First-principles data

r2SCAN+rVV10 predicts that the Pt(111) surface carrying 30.0 adsorbed hydrogen atoms per nm², with no termination before adsorption (0.80 nm² cell) (remark: a rebuilt layer, which a real surface needn't reach; from a provisional projection; r2SCAN+rVV10's magnetism here may be an artefact) has a mean H-Pt ICOHP (added H bonded to 1 Pt) of -3.60 eV and a mean H-Pt bond order ICOBI (added H bonded to 1 Pt) of 0.59.